DFT results

crystal  theory  remark  log₁₀ of the second-order rate constant (cm³ molecule⁻¹ s⁻¹) in the infinite-pressure limit at 100 °C  log₁₀ of the second-order rate constant (cm³ molecule⁻¹ s⁻¹) in the infinite-pressure limit at 200 °C  log₁₀ of the second-order rate constant (cm³ molecule⁻¹ s⁻¹) in the infinite-pressure limit at 300 °C  log₁₀ of the second-order rate constant (cm³ molecule⁻¹ s⁻¹) in the infinite-pressure limit at 400 °C
gas-phase ligand exchange between SiCl₄ and SiH₃N(CH₃)₂ to form SiCl₃N(CH₃)₂ and SiH₃Cl  transition-state theory with Eckart tunneling on CCSD(T)//ωB97X-D3(BJ)  not checked against measurements; part of the path wasn't followed, so the barrier may be higher  -26.7  -24.4  -22.9  -21.8